According to r²SCAN with HSE06 band edges, vanadium substituting for Y in rhombohedral YOF (remark: such peaks were too low in GaN; this method missed its lab check on levels) has a peak emission energy E_em for electron capture at charge +1 (if radiative) of 1.94 eV.

At the r²SCAN+rVV10 with HSE06 band edges level, a Sn_S center in stibnite (Sb₂S₃) (Wyckoff 4c, CN = 3 (Sb), d_avg = 2.75 Å) (remark: such peaks were too low in GaN) shows a peak emission energy E_em for hole capture at charge +1 (if radiative) of 0.42 eV.